First-principles data

compound, symmetry, system, method, remark, result
YSiGe, "P-6m2, No. 187", P-6m2 order with 33% unlike pairs, r2SCAN, -, volume per atom 20.4 Å^3/atom
Ni5Si, "Cmmm, No. 65", +1.6% biaxial strain in the (001) plane, PET-OMat-S (machine-learned potential), -, E(ε) − E(0) 3.628 meV atom⁻¹; direction-averaged in-plane stress σip (positive for tension) 3.222 GPa
Ni3PdS4, "P-43m, No. 215", -, HSE06, -, density of states N(E) averaged over approximately EF ± 0.2 eV 0.367 states/eV per atom
ordered Cd0.25Hg0.75Te, "Amm2, No. 38", -, vdW-DF, -, formation energy -0.24 eV per atom
Ga5In2N6Sb, "R3m, No. 160", -, PET-OMat-S (machine-learned potential), -, formation energy -0.18 eV per atom
Zn4Mg2Se5Te, "Cm, No. 8", +1% biaxial strain in the (100) plane, M11, -, calculated minimum direct band gap 6.962 eV
CH3SiNO, "Pnma, No. 62", at 4 GPa, evGW0@r2SCAN, -, calculated minimum direct band gap 8.950 eV
AlSH, "P-6m2, No. 187", -, WC, -, calculated bandgap 0.00 eV
MgRh4Al3, Cmmm, +0.5% biaxial strain in the (001) plane, PET-OMAD-S (machine-learned potential), -, volume per atom 13.5 Å^3/atom
CrRhNi2, F222, +2.4% biaxial strain in the (001) plane, MACE-MPA-0 (machine-learned potential), -, volume per atom 12.3 Å^3/atom
ZrCa2O4, "I4/mmm, No. 139", -, MGGAC, doubtful, effective mass of electrons 0.56 m_e
Ni2Co3IrRu2, "Pmmm, No. 47", -0.75% biaxial strain in the (001) plane, PBEsol+DMFT, -, calculated bandgap 0.00 eV
Ga7N3Sb2As2, "P1, No. 1", -, TASK, -, calculated minimum direct band gap 0.887 eV
SnHfPb2O6, "P4/mmm, No. 123", -, DD-r2SCANH, -, calculated minimum direct band gap 4.024 eV; median of the optical transition energies 7.832 eV
Au5Mn, "Amm2, No. 38", -, PET-OMat-S (machine-learned potential), not the ground state, lowest zone-center optical phonon frequency (negative if imaginary) 41.68 cm^-1
Pt3Mo, "Pm-3m, No. 221", +0.75% biaxial strain in the (001) plane, r2SCAN, -, density of states N(E) averaged over approximately EF ± 0.2 eV 0.706 states/eV per atom; average electron speed at the Fermi level 3.716 10⁵ m/s; spin polarization P close to the Fermi level 69.65 %; largest single-site spin moment (m_max) 1.690 μB; E(ε) − E(0) 1.616 meV atom⁻¹; direction-averaged in-plane stress σip (positive for tension) 2.389 GPa
Ni2Mo3Nb3, "P4mm, No. 99", -, MACE-MPA-0 (machine-learned potential), -, compression modulus 193 GPa
C6BrCl2N3O6, "C2, No. 5", at 1.5 GPa, CAM-B3LYP, -, calculated minimum direct band gap 6.951 eV
CrSbF6, "R-3, No. 148", -, HSE06, doubtful: it relaxed to a cell whose proportions differ from the given one's by over 8%, magnetization M 0.38 μB/atom
AlLiC4N4, "P-43m, No. 215", -, HSE06, -, lowest zone-center optical phonon frequency (negative if imaginary) 60.07 cm^-1
NiSi2P3, "Imm2, No. 44", +3% uniaxial strain along [001], r2SCAN, -, volume per atom 17.3 Å^3/atom
TlSeS, "P2_1/c, No. 14", at 3 GPa, HSE12s, -, calculated minimum direct band gap 1.336 eV
SnHgZr2, "P4/mmm, No. 123", -, HSE06, doubtful: it includes the strain energy of another functional's geometry, formation energy -0.36 eV per atom
Sc2Sn3N4, P-3m1, -, SevenNet-0 (machine-learned potential), without LO-TO splitting, highest-frequency Γ mode without LO–TO splitting 546 cm^-1